| formula | symmetry | case | method | remark | result |
|---|---|---|---|---|---|
| GeBiSbS4 | - | 2D sheet | sX-LDA | doubtful | ionization energy 6.5 eV |
| Ga2SeS | Cm | - | HSE06+D3 | - | minimum first-shell coordination distance d_min of S 2.353 Å; maximum first-shell S–neighbour separation r_max 2.371 Å |
| Tl2NiV3O8 | R-3m | - | PBE+U | - | highest spin magnetic moment among all atomic sites 1.880 Bohr magnetons |
| In3Al4As4Bi3 | R3m | P = 4 GPa | DFT-PBEsol | - | calculated VBM–CBM gap 0.0 eV |
| RuCo4NiGa2 | R-3m | - | DFT-PBEsol | - | cell volume per atom 12 A^3/atom |
| TaCu3 | P63/mmc | - | SG4 | - | cell volume per atom 13 A^3/atom |
| W3Se3S2Te | Cm | +4.5% shear strain between [100] and [010] | MACE-MPA-0+D3(BJ) (machine-learned potential) | - | strain energy 9.827 meV atom⁻¹; shear stress 3.464 GPa |
| Li3AsSSe3 | Cm | - | DFT-PBEsol | - | cell volume per atom 22 A^3/atom |